Task: estimate the r²SCAN result for the (1-10) LaBN2 surface [P-1] (N termination above B2N, from the bulk band edges).
Answer: VBM depth below vacuum 4.24 eV

Q: What does r2SCAN+rVV10 give for the (112) surface plane of BiPS4 (bismuth thiophosphate) [Ibca] (2 S termination above half a layer of S and 2 S, from the bulk band edges)?
A: The VBM depth below vacuum is 6.50 eV.

Q: What does r²SCAN give for the (100) LaScF6 surface [Fm-3m] (F termination above LaScF4, from the bulk band edges)?
A: The VBM depth below vacuum is 10.98 eV.

Task: estimate the r²SCAN result for the (310) Zn3BeS4 surface [P-43m] (Zn (out of ZnBe) termination above S (out of Zn2S2), ZnBe, S, ZnS2 (out of Zn2S2) and S, from the bulk band edges).
Answer: VBM depth below vacuum 5.81 eV

Q: What does r²SCAN give for the (001) HoBi2O4Br surface [P4/mmm] (half a layer of Br termination above Bi, from the bulk band edges) (remark: 4f levels left out)?
A: The VBM depth below vacuum is 6.99 eV.

Q: What does r2SCAN+U give for the (010) surface of Sr4Mn3O10 [Cmce] (ending in O over Sr and Mn, from the bulk band edges)?
A: The VBM depth below vacuum is 4.30 eV.

Q: What does HSE give for the (11-20) Rb2PtC2 surface [P-3m1] (Rb2PtC2 termination above Rb2PtC2, from the bulk band edges)?
A: The VBM depth below vacuum is 2.96 eV.

Q: What does HSE give for the (001) Mg2CdZn2Te5 surface [I-4m2] (half a layer of Zn termination above Te and Mg, from the bulk band edges)?
A: The VBM depth below vacuum is 5.78 eV.